## KW4N5(110) slab (space group P4/mmm)
r²SCAN+rVV10 results
surface formation energy: 0.91 J/m²

## HfZrOs4Si2 (space group P4/mmm)
HSE06 hybrid DFT results
theoretical minimum vertical gap between the valence and conduction bands: 1.19 eV
theoretical SOC-corrected band gap: 0.95 eV

## theta-aluminum oxide(100) slab
r2SCAN meta-GGA results
surface formation energy: 0.81 J/m²
experimental value: Al2O3 (phase not stated): mean surface energy = 0.905 J/m² (polycrystal)

## Ho3YBe4Si4 (space group P-3m1)
r2SCAN meta-GGA results
formation energy per atom: -0.71 eV/atom

## Sn16OTe15 (space group Im-3m), compare: mixture
LDA against the same mixture relaxed again results
ΔE_LDA vs. competing-phase mixture: 77 meV/atom

## ordered Ga0.2Al0.8N(130) slab (space group I-4)
r2SCAN meta-GGA results
surface formation energy: 2.95 J/m²

## SrCo2F6 (space group Cm)
r2SCAN meta-GGA results
formation energy per atom: -2.84 eV/atom

## HfTiIn5 (space group Cmmm)
r2SCAN meta-GGA results
D_calc: 8.46 g/cm³
formation energy with respect to competing phases: 1 meV/atom
cohesion energy: 3.54 eV/atom
density of states at the Fermi level: 0.40 per eV per atom